{"formula": "amorphous HfO2 with 6.7 OH per nm²", "case": "tetrakis(dimethylamido)hafnium adsorbed on a full inhibitor layer of dichlorodimethylsilane (bound by SiMe2Cl2 + H* → SiC2H6Cl* + HCl; 3.3 per nm²), 1.19 nm² cell, gas at 10 Pa", "xc": "transition-state theory on r²SCAN+rVV10", "remark": "not checked against measurements; one patch of a glass that a learned potential made; with estimated vibrations", "log10 of the equilibrium fractional coverage by the intact molecule, ignoring reactions (250 °C)": -8.9}
{"formula": "amorphous MoO3 with 4.1 OH per nm² (a model of molybdenum's native oxide), carrying the product of Ru(dmbd)(CO)3 → Ru(dmbd)(CO)2* + CO", "case": "H2 adsorbed, 1.46 nm² supercell, gas pressure 10 Pa", "xc": "transition-state theory on r²SCAN+rVV10", "remark": "not checked against measurements; one patch of a glass that a learned potential made; the precursor's own reaction is doubtful", "log10 of the equilibrium fractional coverage by the intact molecule, ignoring reactions (250 °C)": -9.6}